Calculations on the reaction Br(surface) + HF(g) → F(surface) + HBr(g) on partially F-substituted Si(100)-(2×1):Br (one Br per dimer atom, 0.8 Br nm⁻² exchanged for F) (1.18 nm² cell) with (RPA+rSE)@PBEsol//r²SCAN+rVV10 (remark: r2SCAN+rVV10 missed its lab check on metals) yield a ΔE_r averaged over coverage from 0 to this value of -0.21 eV.